Computed values

[RPBE on rescaled r2SCAN geometries] added helium atom in amorphous TiN, mean over cells, most stable site half filled in equilibrium with ideal He gas (remark: not checked against measurements; a learned potential made the glass): base-10 logarithm of the gas pressure in bar at 25 °C = 23.8, base-10 logarithm of the gas pressure in bar at 100 °C = 20.2, base-10 logarithm of the gas pressure in bar at 400 °C = 13.7
[RPBE on rescaled r2SCAN geometries] added argon atom in amorphous Ta36Si14N50, mean over cells, most stable site half filled in equilibrium with ideal Ar gas (remark: not checked against measurements; the glass itself settled at a site, which makes this unsure; a most stable site has a host atom moved to another place, and a lower one may have been missed; a learned potential made the glass): base-10 logarithm of the gas pressure in bar at 25 °C = 60.5, base-10 logarithm of the gas pressure in bar at 100 °C = 49.7, base-10 logarithm of the gas pressure in bar at 400 °C = 30.5